Crystal	Space group	System	Method	Remark	Result
Cd2SeTe	Cm, monoclinic	-	DD-r2SCANH+SOC	-	computed width of the largest electronic gap close to EF 1.429 eV; computed E_gap (HOMO-LUMO) 1.429 eV
LaZnIn	P6_3mc, hexagonal	Mg at the Zn position, site fraction 1/8	MS0	-	DOS within ~0.4 eV of EF 0.323 states/eV per atom
Zn4S3Te	P-4m2, tetragonal	neutral Zn-on-Te antisite, 32-site supercell, all Δμ = 0 relative to the elemental phases	HSE06	doubtful: it includes the strain energy of another functional's geometry	formation energy E_f 2.93 eV
Hf2RuPdBi2	I-42d	(010) surface, 4.5 Å film	PBEsol	-	conduction band minimum below the vacuum level 3.91 eV